CuSeO4·5H2O (P-1): calculated and measured properties

Formation energy. Calculations give -0.985 eV/atom with r2SCAN+rVV10 and -1.014 eV/atom with r2SCAN+U+rVV10. Experiment gives -1951 kJ/mol for CuSeO4(H2O)5, or -0.9629 eV/atom (formation enthalpy, triclinic) and -466.96 kcal/mol for CuSeO4(H2O)5, or -0.96426 eV/atom (formation enthalpy, 298 K).

Density. Calculations give 2.7 g/cm³ with r2SCAN+rVV10 and 2.69 g/cm³ with r2SCAN+U+rVV10. Measurements give 2.56 g/cm³ (triclinic, 298 K).

Curie-Weiss temperature. Calculations give -0.33 K with r2SCAN+U+rVV10. Measurements give 0.05 K (paramagnetic Cu sublattice at (1/2,1/2,0) only, NMR).